First-principles data

1. Cs₃ScBi₂ [Ibam]: r²SCAN+rVV10 hole mass (along c) 0.40 m_e, hole mass (along a) 0.49 m_e, hole mass (along b) 9.9 m_e
2. Tl2MoBr6 [I4/m]: r²SCAN+U+rVV10 hole mass (in the ab plane) 1.3 m_e, hole mass (along c) 2.3 m_e
3. LaCeSe₂F₂ [P4mm]: DFT-r2SCAN hole mass (in the ab plane) 4.6 m_e
4. silver hexafluorotantalate [C2/m]: DFT-r2SCAN hole mass (along b) 2.1 m_e, hole mass (along c) 3.1 m_e